Calculated properties

r²SCAN+rVV10 gives Zn₃Fe₂Ga₄Te₁₂ (space group No. 121) a bulk modulus of 37 GPa. r²SCAN gives Y₅Cu₆ (space group No. 65) a bulk modulus of 72 GPa. r²SCAN+rVV10 predicts that CrSeI (space group No. 109) has a bulk modulus of 38 GPa. r²SCAN predicts that CoZn (space group No. 11) has a bulk modulus of 143 GPa.